| compound | symmetry | functional | result |
|---|---|---|---|
| Ra3In2Bi4 | C2/m | r2SCAN+rVV10 | optical reflectivity R at 450 nm 44 %; optical reflectivity R at 550 nm 42 %; optical reflectivity R at 633 nm 40 %; optical reflectivity R at 650 nm 40 % |
| Tl2SeF | P4/nmm | HSE06 | theoretical SOC-corrected band gap 0.00 eV |
| ordered AlSb0.125As0.875 | F-43m, No. 216 | r²SCAN | Pugh's ductility index (B/G) 1.69; longitudinal sound velocity vL 5.85 km/s; shear sound velocity 3.37 km/s; average speed of sound 3.74 km/s; Debye temperature TD 388 K; minimum lattice thermal conductivity κ_min 0.85 W/m-K |
| KCuVCl6 | C2, No. 5 | r2SCAN+U+rVV10 | conduction-band effective mass 8.80 m0 |
| LiEuUF8 | I-4, No. 82 | r2SCAN+U | number of electrons in occupied 5f states per U atom 2.5; occupied U 5f band center relative to the Fermi level -1.58 eV; number of electrons in occupied 2p states per F atom 5.5; occupied F 2p band center relative to the Fermi level -4.52 eV |
| Cr2FeGaN | P4/mmm, No. 123 | r²SCAN | elastic stiffness constant C11 252 GPa; elastic stiffness constant C12 50.0 GPa; elastic stiffness constant C13 71.0 GPa; elastic stiffness constant C33 293 GPa; elastic stiffness constant C44 57.9 GPa; elastic stiffness constant C66 49.8 GPa |
| YbSn | P4/mmm, No. 123 | r²SCAN | CIELAB lightness L* 77; CIELAB a* 0.00; b* coordinate in CIELAB colour space 0.00; chroma C* 1 |
| CaCuAlGe2 | I-4m2, No. 119 | r²SCAN | number of electrons in occupied 3d states per Cu atom 9.7; occupied Cu 3d band center relative to the Fermi level -3.71 eV; number of electrons in occupied 3p states per Al atom 2.2; occupied Al 3p band center relative to the Fermi level -5.21 eV; number of electrons in occupied 4s states per Ge atom 1.4; occupied Ge 4s band center relative to the Fermi level -9.54 eV |